Relaxed structures from a DFT study of an adlayer of cod on Al/Cu-terminated θ-CuAl2(101)

They can include metastable forms and reference structures, such as a clean host or a free molecule. Learned potentials proposed many of the starting structures, and made any amorphous part.

A slab (Al64C32Cu32H48), relaxed in rev-vdW-DF2 with the first 40 atoms held:
176
Lattice="14.366 0 0 -5.9777 13.0633 0 0 0 25" pbc="T T F"
Al 4.841 0.175 6
Al 9.481 1.808 6
Al -0.245 3.441 6
Al 4.395 5.074 6
Al 9.035 6.707 6
Al -0.691 8.339 6
Al 3.949 9.972 6
Al 8.589 11.605 6
Cu 0.677 1.055 6.348
Cu 5.317 2.688 6.348
Cu 9.958 4.321 6.348
Cu 0.232 5.954 6.348
Cu 4.872 7.587 6.348
Cu 9.512 9.22 6.348
Cu -0.214 10.852 6.348
Cu 4.426 12.485 6.348
Al 12.49 0.901 6.696
Al 2.764 2.534 6.696
Al 7.404 4.167 6.696
Al -2.322 5.8 6.696
Al 2.318 7.433 6.696
Al 6.958 9.066 6.696
Al -2.768 10.699 6.696
Al 1.872 12.332 6.696
Al 7.045 1.556 7.896
Al 11.685 3.189 7.896
Al 1.959 4.822 7.896
Al 6.599 6.455 7.896
Al -3.127 8.088 7.896
Al 1.513 9.721 7.896
Al 6.153 11.353 7.896
Al -3.573 12.986 7.896
Cu 4.492 1.402 8.244
Cu 9.132 3.035 8.244
Cu -0.594 4.668 8.244
Cu 4.046 6.301 8.244
Cu 8.686 7.934 8.244
Cu -1.04 9.567 8.244
Cu 3.6 11.2 8.244
Cu 8.24 12.833 8.244
Al 10.012 0.661 8.579
Al 0.296 2.264 8.576
Al 4.946 3.918 8.619
Al 9.597 5.543 8.584
Al -0.151 7.176 8.59
Al 4.517 8.815 8.589
Al 9.107 10.436 8.593
Al -0.614 12.073 8.574
Al 12.452 0.83 9.749
Al 2.713 2.514 9.736
Al 2.304 7.425 9.7
Al -2.824 10.654 9.748
Al 1.854 12.277 9.705
Al 7.41 4.127 9.756
Al -2.352 5.744 9.792
Al 6.934 9.015 9.781
Cu 3.608 0.1 10.143
Cu -1.456 3.355 10.129
Cu 7.831 6.644 10.136
Cu 2.76 9.918 10.121
Cu 7.327 11.53 10.148
Cu 8.288 1.704 10.238
Cu 3.187 5.008 10.189
Cu -1.906 8.244 10.154
Al 0.224 9.674 10.444
Al 5.718 1.552 10.487
Al 10.358 3.039 10.519
Al 0.65 4.782 10.506
Al 5.261 6.48 10.498
Al -4.883 12.927 10.52
Al 9.97 8.02 10.589
Al 4.701 11.495 10.634
Al 0.314 2.194 11.534
Al -0.683 11.959 11.539
Al 4.93 3.886 11.648
Al 9.517 5.442 11.588
Al -0.129 7.117 11.564
Al 9.061 10.342 11.584
Al 4.395 8.784 11.702
Cu 7.308 0.223 11.924
Cu 12.175 1.946 12.014
Cu 6.973 5.301 12.005
Cu 1.88 8.566 11.986
Cu 6.504 10.154 12.034
Cu 2.324 3.649 12.095
Cu -2.639 6.838 12.131
Cu -3.219 11.752 12.057
Al 9.888 0.714 12.184
Al 3.371 1.418 12.24
Al 7.618 2.97 12.339
Al 11.964 4.393 12.322
Al 2.61 6.288 12.275
Al -2.06 9.535 12.282
Al 6.928 7.766 12.383
Al 1.981 10.999 12.354
Al 6.516 12.639 12.362
H -0.123 3.974 14.019
C 3.17 0.618 14.108
H 7.218 1.147 14.095
C 9.359 1.403 14.056
C 7.944 1.994 14.096
C 2.05 3.98 14.113
C 2.329 5.444 14.149
C -2.313 7.408 14.107
C -3.244 12.243 14.053
H 10.095 2.224 14.154
C -2.034 8.888 14.2
H -5.411 12.448 14.167
H 1.393 6.005 14.347
H 2.325 1.252 14.438
H -1.405 6.842 14.37
H 9.912 7.297 14.522
H -2.46 11.596 14.471
H 0.575 2.464 14.613
H 2.864 3.409 14.58
H 0.086 8.705 14.623
H -2.92 9.415 14.606
H 5.194 0.169 14.748
C 0.69 3.563 14.65
H -4.801 10.869 14.681
C -4.586 11.953 14.714
H 4.81 1.896 14.779
H 9.029 4.426 14.798
H 10.81 5.804 14.836
H -0.53 10.344 14.812
H 3.746 6.927 14.899
C 10.866 6.903 14.922
H 10.716 0.012 15.004
C 4.393 0.893 14.991
H 6.68 3.519 15.007
H 4.318 5.254 15
C -0.78 9.282 14.996
H 3.056 12.524 14.985
C 9.67 0.356 15.127
C 3.424 5.893 15.123
C 7.566 2.917 15.287
C 8.665 3.897 15.705
C 0.447 4.07 16.103
H 0.289 5.16 16.064
H 1.332 0.486 16.19
H 7.247 2.325 16.161
C -4.632 12.446 16.192
H 8.204 4.701 16.312
C 10.961 7.294 16.425
C 4.071 0.838 16.508
C 9.86 3.388 16.466
H -0.493 3.624 16.471
H -3.553 8.383 16.513
C -0.915 9.092 16.529
C 9.488 0.851 16.587
C 2.938 5.859 16.597
H 8.784 12.113 16.642
H 3.254 1.555 16.691
H 10.555 4.189 16.748
H 2.019 6.469 16.652
H 8.414 0.928 16.805
C 10.197 2.15 16.863
H -1.807 9.65 16.854
C 1.591 3.739 17.013
H 10.128 6.811 16.963
C -2.087 6.898 17.017
C -0.99 7.67 17.017
H -0.05 9.586 17.004
C -3.461 11.944 16.98
H 4.948 1.225 17.054
C -2.266 12.548 17.066
C 2.689 4.493 17.182
H 3.691 6.378 17.213
H 9.879 0.075 17.265
H 11.142 2.062 17.411
H -2.004 5.875 17.401
H -0.063 7.245 17.418
H -3.578 10.959 17.448
H 1.55 2.767 17.518
H -1.468 12.025 17.604
H 3.49 4.091 17.813

A slab (Al64C32Cu32H48), relaxed in rev-vdW-DF2 with the first 40 atoms held:
176
Lattice="14.366 0 0 -5.9777 13.0633 0 0 0 25" pbc="T T F"
Al 4.841 0.175 6
Al 9.481 1.808 6
Al -0.245 3.441 6
Al 4.395 5.074 6
Al 9.035 6.707 6
Al -0.691 8.339 6
Al 3.949 9.972 6
Al 8.589 11.605 6
Cu 0.677 1.055 6.348
Cu 5.317 2.688 6.348
Cu 9.958 4.321 6.348
Cu 0.232 5.954 6.348
Cu 4.872 7.587 6.348
Cu 9.512 9.22 6.348
Cu -0.214 10.852 6.348
Cu 4.426 12.485 6.348
Al 12.49 0.901 6.696
Al 2.764 2.534 6.696
Al 7.404 4.167 6.696
Al -2.322 5.8 6.696
Al 2.318 7.433 6.696
Al 6.958 9.066 6.696
Al -2.768 10.699 6.696
Al 1.872 12.332 6.696
Al 7.045 1.556 7.896
Al 11.685 3.189 7.896
Al 1.959 4.822 7.896
Al 6.599 6.455 7.896
Al -3.127 8.088 7.896
Al 1.513 9.721 7.896
Al 6.153 11.353 7.896
Al -3.573 12.986 7.896
Cu 4.492 1.402 8.244
Cu 9.132 3.035 8.244
Cu -0.594 4.668 8.244
Cu 4.046 6.301 8.244
Cu 8.686 7.934 8.244
Cu -1.04 9.567 8.244
Cu 3.6 11.2 8.244
Cu 8.24 12.833 8.244
Al 9.961 0.655 8.56
Al 0.303 2.288 8.607
Al 4.946 3.9 8.615
Al 9.575 5.558 8.623
Al -0.16 7.185 8.58
Al 4.519 8.826 8.65
Al 9.113 10.464 8.576
Al -0.656 12.093 8.566
Al 12.428 0.85 9.643
Al -2.781 10.666 9.648
Al 7.397 4.113 9.711
Al -2.33 5.773 9.742
Al 1.808 12.256 9.653
Al 2.754 2.497 9.758
Al 2.271 7.403 9.751
Al 7.024 9.073 9.797
Cu 3.163 5.025 10.12
Cu -1.946 8.289 10.101
Cu 2.654 9.9 10.137
Cu 3.563 0.096 10.217
Cu 8.255 1.709 10.224
Cu -1.432 3.373 10.219
Cu 7.808 6.673 10.163
Cu 7.357 11.553 10.184
Al 10.289 3.16 10.54
Al 0.609 4.779 10.525
Al 5.232 6.438 10.488
Al 9.83 8.221 10.515
Al 5.603 1.503 10.554
Al 0.012 9.847 10.616
Al 4.521 11.62 10.578
Al 0.782 0.156 10.714
Al 9.517 5.52 11.629
Al -0.288 7.14 11.625
Al 4.874 3.878 11.665
Al 4.23 8.705 11.71
Cu 7.243 0.19 11.839
Cu 6.134 10.232 11.841
Cu -3.562 11.675 11.768
Cu 11.97 1.921 11.856
Cu 6.937 5.241 11.903
Cu 2.369 3.685 11.978
Cu -2.834 6.961 11.956
Cu 1.752 8.524 12.021
Al 8.778 10.318 12.077
Al 9.753 0.768 12.204
Al 0.139 2.478 12.234
Al -0.967 12.079 12.152
Al 2.796 1.277 12.343
Al 7.489 2.89 12.329
Al 12.161 4.597 12.336
Al 2.308 6.167 12.347
Al 6.855 7.806 12.287
Al -2.727 9.443 12.275
Al 1.839 10.981 12.349
Al 6.424 12.687 12.258
C 8.05 9.785 13.937
H 8.738 7.714 13.981
C 7.782 8.274 14.043
H 7.068 10.295 14.034
C 9.322 1.38 14.129
C -0.37 3.084 14.148
C -1.353 12.699 14.091
C 3.447 0.61 14.181
C 8.121 2.329 14.199
C -1.554 4.053 14.207
H 5.549 0.2 14.319
H 10.232 1.97 14.351
H 0.546 3.662 14.376
H 2.55 0.074 14.556
H 7.24 1.789 14.605
H 11.926 3.538 14.633
H 9.245 4.139 14.629
H -0.402 5.858 14.569
H -2.177 10.755 14.633
H 4.61 2.371 14.693
H 5.124 8.712 14.735
H 2.533 12.512 14.728
H 13.108 1.2 14.794
H 2.87 2.605 14.848
H 7.5 4.327 14.798
H -2.14 6.071 14.781
H 9.086 11.491 14.764
H -0.442 10.92 14.917
H 0.496 1.287 14.992
C 3.681 1.874 15.035
C 8.335 3.629 15.002
C -1.308 5.367 14.976
H -4.399 9.97 14.956
C 8.956 10.416 15.004
C -1.406 11.462 14.998
H 4.276 12.682 14.972
C 9.291 0.161 15.059
C -0.436 1.879 15.093
H 6.674 6.75 15.114
C 7.003 7.792 15.287
C 5.758 8.615 15.643
H 7.67 7.735 16.164
C 5.902 9.991 16.239
H 5.134 8.023 16.34
H 4.932 10.478 16.407
C 8.435 3.472 16.54
C -1.161 5.24 16.512
C 8.434 10.305 16.463
C -1.709 11.734 16.491
C 9.019 0.484 16.55
H 7.975 0.824 16.639
C 3.754 1.661 16.567
C -0.645 2.244 16.587
C 6.987 10.692 16.609
H -2.748 12.094 16.574
H 12.69 2.611 16.704
H 8.61 9.285 16.83
H 2.857 1.092 16.873
H 7.556 2.897 16.878
H -2.037 4.685 16.892
H -1.23 6.255 16.936
H 3.667 2.653 17.042
C 9.703 2.839 17.047
H 8.337 4.478 16.983
C 0.112 4.596 16.989
H -1.658 10.776 17.035
H 6.802 11.69 17.022
C 4.998 0.989 17.076
C 9.95 1.522 17.086
C 0.328 3.276 17.063
H 9.051 10.963 17.096
H 3.125 12.611 17.129
C -0.764 12.73 17.081
H -0.562 1.32 17.186
H 0.917 5.275 17.291
H 1.3 2.921 17.42
H 10.474 3.526 17.41
H 10.918 1.177 17.465
H 5.776 1.648 17.476
H 0.187 12.348 17.468

A slab (Al64C32Cu32H48), relaxed in rev-vdW-DF2 with the first 40 atoms held:
176
Lattice="14.366 0 0 -5.9777 13.0633 0 0 0 25" pbc="T T F"
Al 4.841 0.175 6
Al 9.481 1.808 6
Al -0.245 3.441 6
Al 4.395 5.074 6
Al 9.035 6.707 6
Al -0.691 8.339 6
Al 3.949 9.972 6
Al 8.589 11.605 6
Cu 0.677 1.055 6.348
Cu 5.317 2.688 6.348
Cu 9.958 4.321 6.348
Cu 0.232 5.954 6.348
Cu 4.872 7.587 6.348
Cu 9.512 9.22 6.348
Cu -0.214 10.852 6.348
Cu 4.426 12.485 6.348
Al 12.49 0.901 6.696
Al 2.764 2.534 6.696
Al 7.404 4.167 6.696
Al -2.322 5.8 6.696
Al 2.318 7.433 6.696
Al 6.958 9.066 6.696
Al -2.768 10.699 6.696
Al 1.872 12.332 6.696
Al 7.045 1.556 7.896
Al 11.685 3.189 7.896
Al 1.959 4.822 7.896
Al 6.599 6.455 7.896
Al -3.127 8.088 7.896
Al 1.513 9.721 7.896
Al 6.153 11.353 7.896
Al -3.573 12.986 7.896
Cu 4.492 1.402 8.244
Cu 9.132 3.035 8.244
Cu -0.594 4.668 8.244
Cu 4.046 6.301 8.244
Cu 8.686 7.934 8.244
Cu -1.04 9.567 8.244
Cu 3.6 11.2 8.244
Cu 8.24 12.833 8.244
Al 10.02 0.659 8.579
Al 0.299 2.262 8.578
Al 4.943 3.915 8.62
Al 9.594 5.548 8.578
Al -0.151 7.177 8.588
Al 4.52 8.816 8.588
Al 9.114 10.435 8.6
Al -0.619 12.074 8.569
Al 2.714 2.508 9.74
Al 2.305 7.421 9.698
Al 1.853 12.274 9.69
Al 12.456 0.828 9.752
Al 7.41 4.126 9.759
Al -2.355 5.743 9.789
Al 6.935 9.02 9.783
Al -2.82 10.658 9.761
Cu 3.615 0.104 10.145
Cu -1.452 3.352 10.125
Cu 7.829 6.651 10.135
Cu 2.763 9.917 10.121
Cu 7.337 11.528 10.146
Cu 8.302 1.702 10.237
Cu 3.19 5.004 10.19
Cu -1.909 8.244 10.156
Al 0.219 9.669 10.443
Al 5.736 1.557 10.48
Al 10.37 3.034 10.524
Al 0.654 4.774 10.507
Al 5.258 6.483 10.5
Al -4.872 12.927 10.528
Al 9.964 8.042 10.588
Al 4.712 11.495 10.631
Al 0.318 2.189 11.541
Al -0.671 11.965 11.535
Al 4.953 3.887 11.646
Al 9.534 5.453 11.559
Al -0.134 7.113 11.559
Al 9.071 10.362 11.603
Al 4.398 8.784 11.7
Cu 7.324 0.235 11.905
Cu 12.175 1.946 12.018
Cu 6.981 5.293 11.992
Cu 1.88 8.565 11.982
Cu 6.509 10.154 12.037
Cu 2.337 3.638 12.096
Cu -2.654 6.843 12.125
Cu -3.194 11.765 12.073
Al 9.89 0.703 12.199
Al 3.466 1.438 12.244
Al 11.988 4.399 12.319
Al 2.582 6.28 12.269
Al -2.059 9.531 12.294
Al 1.95 11.002 12.335
Al 7.696 2.96 12.359
Al 6.927 7.762 12.378
Al 6.542 12.639 12.36
C 3.331 0.651 14.115
C 9.447 1.332 14.13
H -0.078 3.883 14.081
C 2.096 3.959 14.119
C 2.331 5.43 14.145
C -2.367 7.414 14.104
C -3.107 12.281 14.066
C 8.293 2.332 14.218
C -2.03 8.882 14.212
H 10.386 1.879 14.339
H -5.266 12.524 14.258
H 1.383 5.966 14.353
H -1.485 6.813 14.374
H 2.508 1.291 14.484
H 9.854 7.4 14.516
H -2.321 11.621 14.46
H 7.388 1.829 14.616
H 2.94 3.415 14.567
H 9.485 4.09 14.629
H 0.085 8.605 14.611
H -2.889 9.44 14.634
H 5.378 0.187 14.673
H 5.001 1.914 14.735
H 0.685 2.396 14.651
C 0.763 3.498 14.688
H -4.667 10.933 14.745
H 10.673 5.859 14.803
H -0.465 10.263 14.843
C -4.431 12.013 14.774
H 2.555 12.52 14.757
H 7.755 4.346 14.851
H 3.713 6.961 14.864
C 10.787 6.952 14.907
H 4.311 12.575 14.939
C 4.589 0.91 14.955
C 8.568 3.615 15.027
H 4.344 5.309 14.953
C -0.756 9.208 15.004
C 9.368 0.117 15.06
C 3.431 5.917 15.096
C 0.545 3.992 16.149
H 0.349 5.077 16.117
H 1.572 0.541 16.257
C -4.412 12.501 16.255
C 10.906 7.307 16.417
C 4.327 0.845 16.483
H -0.368 3.515 16.544
H -3.557 8.4 16.53
C -0.886 8.987 16.534
C 9.179 0.452 16.562
C 8.719 3.449 16.559
C 2.981 5.868 16.58
H 8.156 0.84 16.704
H 3.532 1.576 16.706
H 2.042 6.444 16.657
H -5.35 12.183 16.74
H 7.836 2.901 16.935
H -1.749 9.579 16.88
H 5.234 1.21 16.996
C 10.183 1.451 17.044
C 9.989 2.777 17.005
C 1.724 3.701 17.027
H 8.671 4.456 17.008
C -2.157 6.84 16.991
H 10.056 6.851 16.951
C -1.025 7.56 16.994
H 0.004 9.429 17.012
C -3.222 11.975 16.997
C -2.014 12.557 17.044
H 3.271 12.578 17.139
C 2.799 4.493 17.17
H 3.73 6.414 17.177
H 10.811 3.437 17.304
H 11.157 1.067 17.364
H -2.118 5.805 17.353
H -0.117 7.085 17.381
H 1.732 2.727 17.53
H -3.34 10.992 17.466
H -1.206 12.016 17.549
H 3.63 4.12 17.779

A slab (Al64C32Cu32H48), relaxed in rev-vdW-DF2 with the first 40 atoms held:
176
Lattice="14.366 0 0 -5.9777 13.0633 0 0 0 25" pbc="T T F"
Al 4.841 0.175 6
Al 9.481 1.808 6
Al -0.245 3.441 6
Al 4.395 5.074 6
Al 9.035 6.707 6
Al -0.691 8.339 6
Al 3.949 9.972 6
Al 8.589 11.605 6
Cu 0.677 1.055 6.348
Cu 5.317 2.688 6.348
Cu 9.958 4.321 6.348
Cu 0.232 5.954 6.348
Cu 4.872 7.587 6.348
Cu 9.512 9.22 6.348
Cu -0.214 10.852 6.348
Cu 4.426 12.485 6.348
Al 12.49 0.901 6.696
Al 2.764 2.534 6.696
Al 7.404 4.167 6.696
Al -2.322 5.8 6.696
Al 2.318 7.433 6.696
Al 6.958 9.066 6.696
Al -2.768 10.699 6.696
Al 1.872 12.332 6.696
Al 7.045 1.556 7.896
Al 11.685 3.189 7.896
Al 1.959 4.822 7.896
Al 6.599 6.455 7.896
Al -3.127 8.088 7.896
Al 1.513 9.721 7.896
Al 6.153 11.353 7.896
Al -3.573 12.986 7.896
Cu 4.492 1.402 8.244
Cu 9.132 3.035 8.244
Cu -0.594 4.668 8.244
Cu 4.046 6.301 8.244
Cu 8.686 7.934 8.244
Cu -1.04 9.567 8.244
Cu 3.6 11.2 8.244
Cu 8.24 12.833 8.244
Al 10.02 0.647 8.591
Al 0.324 2.283 8.587
Al 4.918 3.905 8.598
Al 9.554 5.543 8.57
Al -0.153 7.191 8.579
Al 4.49 8.793 8.579
Al 9.136 10.448 8.618
Al -0.576 12.08 8.58
Al 12.478 0.89 9.698
Al -2.342 5.744 9.687
Al 6.906 9.043 9.739
Al 2.739 2.489 9.78
Al 7.354 4.128 9.752
Al 2.284 7.362 9.756
Al -2.761 10.659 9.755
Al 1.841 12.274 9.791
Cu 3.633 0.119 10.133
Cu -1.435 3.384 10.117
Cu 3.139 4.998 10.148
Cu 7.806 6.636 10.143
Cu 2.734 9.882 10.123
Cu 8.262 1.717 10.162
Cu -1.875 8.234 10.235
Cu 7.38 11.54 10.189
Al 10.379 3.141 10.453
Al 5.291 6.407 10.522
Al 9.924 8.079 10.482
Al 0.192 9.567 10.528
Al 4.842 11.305 10.51
Al -4.918 13.018 10.499
Al 5.77 1.499 10.588
Al 0.51 4.966 10.63
Al 9.491 5.427 11.55
Al 4.499 8.73 11.546
Al 10.035 0.582 11.559
Al 4.874 3.826 11.59
Al 9.141 10.415 11.631
Al -0.641 11.982 11.563
Al 0.201 2.255 11.7
Cu -2.853 6.761 11.903
Cu 12.049 2.035 11.981
Cu 2.312 3.623 12.035
Cu 1.994 8.477 12.027
Cu -3.197 11.827 11.987
Cu 7.519 0.305 12.124
Cu 6.963 5.238 12.058
Cu 6.526 10.172 12.092
Al -0.291 7.247 12.208
Al 7.633 7.962 12.243
Al 8.017 2.993 12.313
Al 12.131 4.472 12.324
Al -2.511 9.488 12.346
Al 1.817 10.921 12.325
Al 6.76 12.815 12.274
Al 2.733 1.232 12.376
Al 2.329 6.105 12.361
C 7.887 0.821 14.108
C 6.992 5.736 14.052
C 7.442 7.171 14.111
C -0.784 7.842 14.147
C 6.359 10.471 14.123
C 6.609 11.942 14.144
C 8.136 2.309 14.219
H 4.826 5.967 14.164
C -1.972 8.804 14.197
H 8.815 0.259 14.316
H 10.313 2.446 14.343
H 6.598 7.804 14.443
H 0.145 8.392 14.399
H 4.215 10.638 14.373
H 5.677 12.467 14.427
H 7.765 5.077 14.467
H -2.864 8.24 14.531
H 4.806 8.979 14.477
H 7.212 9.908 14.534
H -1.072 10.745 14.63
H 8.734 12.024 14.649
H 0.481 12.326 14.623
H 7.264 2.788 14.703
H 5.419 4.379 14.675
C 5.645 5.461 14.711
H -0.083 5.874 14.745
H -1.836 6.067 14.806
H 9.467 6.724 14.758
H 9.084 8.448 14.792
C 5.051 10.021 14.755
H 5.855 0.905 14.869
C 6.754 0.268 14.97
H 13.811 0.44 15.02
C 9.427 2.706 14.952
C -0.885 6.587 15.028
C 8.663 7.444 15.001
C 7.768 12.4 15.036
H 9.455 3.804 15.082
C -1.812 10.057 15.079
H -2.77 10.613 15.087
H 9.772 0.938 16.156
C 5.605 5.949 16.19
H 5.598 7.051 16.196
C 9.591 2.011 16.331
C 5.082 10.092 16.31
C 7.144 0.126 16.467
C 8.338 7.38 16.516
H -0.322 9.441 16.526
C -1.371 9.78 16.538
H 7.75 10.813 16.521
C 7.59 11.904 16.499
H 2.095 12.591 16.505
H 4.655 5.619 16.642
C -0.785 6.802 16.559
H 7.517 8.092 16.711
H 5.948 9.499 16.653
H 4.184 9.573 16.685
H 10.5 2.411 16.811
H 0.121 7.399 16.766
C 5.138 11.472 16.908
C 6.776 5.424 16.962
H -0.622 5.817 17.027
C 6.23 12.242 17.033
H 0.388 12.58 16.959
C 7.975 6.021 17.053
H 9.215 7.76 17.064
H -1.394 10.734 17.091
H 8.378 12.357 17.122
C 7.317 1.407 17.236
C 8.399 2.2 17.216
C -1.997 7.443 17.177
C -2.241 8.761 17.201
H 4.189 11.87 17.284
H 6.661 4.423 17.387
H 12.091 0.17 17.485
H 8.779 5.481 17.566
H -2.732 6.765 17.624
H -3.168 9.122 17.662
H 8.392 3.1 17.839
H 6.477 1.7 17.875

A slab (Al64C40Cu32H60), relaxed in rev-vdW-DF2 with the first 40 atoms held:
196
Lattice="14.366 0 0 -5.9777 13.0633 0 0 0 25" pbc="T T F"
Al 4.841 0.175 6
Al 9.481 1.808 6
Al -0.245 3.441 6
Al 4.395 5.074 6
Al 9.035 6.707 6
Al -0.691 8.339 6
Al 3.949 9.972 6
Al 8.589 11.605 6
Cu 0.677 1.055 6.348
Cu 5.317 2.688 6.348
Cu 9.958 4.321 6.348
Cu 0.232 5.954 6.348
Cu 4.872 7.587 6.348
Cu 9.512 9.22 6.348
Cu -0.214 10.852 6.348
Cu 4.426 12.485 6.348
Al 12.49 0.901 6.696
Al 2.764 2.534 6.696
Al 7.404 4.167 6.696
Al -2.322 5.8 6.696
Al 2.318 7.433 6.696
Al 6.958 9.066 6.696
Al -2.768 10.699 6.696
Al 1.872 12.332 6.696
Al 7.045 1.556 7.896
Al 11.685 3.189 7.896
Al 1.959 4.822 7.896
Al 6.599 6.455 7.896
Al -3.127 8.088 7.896
Al 1.513 9.721 7.896
Al 6.153 11.353 7.896
Al -3.573 12.986 7.896
Cu 4.492 1.402 8.244
Cu 9.132 3.035 8.244
Cu -0.594 4.668 8.244
Cu 4.046 6.301 8.244
Cu 8.686 7.934 8.244
Cu -1.04 9.567 8.244
Cu 3.6 11.2 8.244
Cu 8.24 12.833 8.244
Al 10.04 0.655 8.607
Al 0.315 2.282 8.576
Al 4.968 3.909 8.603
Al 9.583 5.55 8.596
Al -0.156 7.188 8.569
Al 4.485 8.787 8.582
Al 9.141 10.447 8.571
Al -0.613 12.082 8.58
Al 6.944 9.043 9.634
Al 2.768 2.502 9.727
Al -2.34 5.787 9.739
Al 2.288 7.351 9.749
Al 12.485 0.9 9.802
Al 7.395 4.145 9.799
Al -2.804 10.642 9.763
Al 1.831 12.271 9.768
Cu -1.476 3.36 10.13
Cu 3.186 5.002 10.123
Cu 2.714 9.851 10.098
Cu 7.37 11.571 10.131
Cu 3.62 0.086 10.206
Cu 8.219 1.731 10.184
Cu 7.828 6.64 10.161
Cu -1.915 8.266 10.178
Al 0.215 9.611 10.442
Al 10.332 3.122 10.496
Al 0.628 4.783 10.481
Al 5.284 6.398 10.499
Al 4.745 11.311 10.486
Al -4.885 12.921 10.517
Al 5.72 1.473 10.563
Al 9.968 8.038 10.596
Al 9.959 0.603 11.541
Al 0.264 2.24 11.534
Al 9.065 10.338 11.532
Al -0.574 11.975 11.528
Al 4.853 3.835 11.612
Al 9.537 5.479 11.567
Al -0.179 7.065 11.564
Al 4.389 8.726 11.613
Cu 6.449 10.145 11.834
Cu 2.326 3.644 11.987
Cu 1.904 8.438 12.029
Cu 7.54 0.219 12.137
Cu 6.966 5.286 12.119
Cu -2.631 6.864 12.132
Cu -3.173 11.67 12.09
Cu 12.097 2.038 12.155
Al 11.985 4.466 12.213
Al 7.062 7.859 12.181
Al 6.449 12.631 12.236
Al 2.761 1.284 12.28
Al 7.409 2.882 12.321
Al 1.886 10.878 12.29
Al 2.312 6.077 12.369
Al -1.915 9.546 12.361
C -1.786 7.232 14.014
C 2.759 0.395 14.15
H 9.334 0.594 14.098
C 8.23 0.67 14.059
C 12.412 1.451 14.134
C 6.953 5.985 14.127
H -0.79 6.757 14.069
C -3.13 11.961 14.122
C 7.81 2.116 14.186
H -0.044 2.525 14.239
H 9.736 3.143 14.246
C 6.899 7.478 14.156
C -1.626 8.733 14.212
C 6.781 13.03 14.174
H 0.539 8.813 14.307
H 7.876 12.903 14.272
H 7.952 5.645 14.437
H 5.877 7.827 14.378
H -2.129 11.63 14.432
H 1.746 0.714 14.464
H 11.394 1.6 14.525
H 4.858 5.641 14.54
H -5.206 11.447 14.503
H 4.832 0.803 14.634
H 8.946 8.076 14.612
H 6.834 2.167 14.702
H 5.851 4.185 14.664
H 1.942 11.701 14.737
H 3.772 2.208 14.797
C -0.971 2.397 14.832
H 11.669 5.423 14.788
H -2.49 9.116 14.785
H -4.081 10.127 14.775
H -0.254 10.299 14.826
C 8.829 3.039 14.874
H -1.424 3.406 14.886
C 5.841 5.267 14.884
H 10.601 6.822 14.852
C -0.322 9.196 14.886
H 7.722 9.306 14.941
H 6.198 11.079 14.902
C -4.203 11.214 14.9
C 3.831 1.117 14.98
H 8.397 4.044 14.958
C -2.715 6.51 14.999
C 7.925 8.222 15.01
C 1.653 12.727 15.044
H 0.551 12.751 14.989
H 4.951 12.309 15.081
C 6.039 12.139 15.178
H 0.046 1.016 16.15
H 9.923 1.695 16.177
C -0.544 1.942 16.25
C 9.272 2.575 16.282
C 5.94 5.429 16.428
C -0.126 8.799 16.37
C -4.186 11.566 16.417
C 3.714 0.89 16.51
C -2.34 6.729 16.49
C 7.906 7.778 16.497
H -4.604 12.577 16.541
C 2.094 12.875 16.526
H 8.32 6.757 16.564
C 0.086 7.332 16.628
H 3.197 12.85 16.555
H 0.133 2.709 16.665
H 9.897 3.371 16.724
H 6.953 5.115 16.733
C -0.895 6.424 16.736
H 1.124 6.996 16.732
H 0.749 9.358 16.746
H 7.546 12.163 16.724
C 6.454 12.301 16.663
H 2.694 1.183 16.814
H -2.568 7.773 16.762
H 5.242 4.704 16.882
H -0.63 5.376 16.917
H -0.993 9.162 16.946
H -4.858 10.871 16.948
H 4.4 1.599 17.002
C 5.639 6.801 16.965
C 6.513 7.816 17.048
C -2.81 11.526 17.003
C -1.956 12.561 16.998
H 11.374 6.087 17.107
H 8.579 8.435 17.074
H 1.751 11.971 17.058
C 7.563 1.03 17.248
C 12.661 1.71 17.163
C 8.114 2.25 17.171
H 6.007 11.466 17.229
C 12.036 0.534 17.317
H 4.614 6.97 17.314
H -2.465 10.566 17.399
H -0.948 12.394 17.391
H 6.167 8.774 17.453
H 12.26 2.588 17.683
H 7.661 3.069 17.738
H 6.684 0.894 17.885
H 11.156 0.501 17.969
